DFT results

crystal	symmetry	system	theory	remark	result
C (carbon)	Fd-3m, No. 227	Ni_{C} center, charge 0, spin 1, about C3v symmetry, nucleus: Ni with 4 C at 1.76 to 1.77 Å, part of the defect and with the most spin	HSE	transition-metal guests' couplings missed their lab check; much of the isotropic part may be the PAW potential's error; the orbital term is left out, and may be large	principal component of A(⁶¹Ni) with the smallest absolute value -21.6 MHz; principal component of A(⁶¹Ni) with the second-largest absolute value -21.6 MHz; ⁶¹Ni principal hyperfine coupling constant (largest in magnitude) 103 MHz; core spin-polarization part of the ⁶¹Ni Fermi contact interaction 23.5 MHz
reaction Ir(cod)(Cp)* → Ir(cyclo[CCHCHCHCH])(cod)* + H* on Ir(111) precovered with 7.4 O per nm²	-	1.61 nm² cell, cod: 1,5-cyclooctadiene	rev-vdW-DF2	this method missed its lab check on clean surfaces' barriers; the barrier may be too high, as the path starts above the reactants' lowest state; any barrier to entering the layer is left out	transition-state level on the energy profile, with the gas-phase reactant as zero -0.64 eV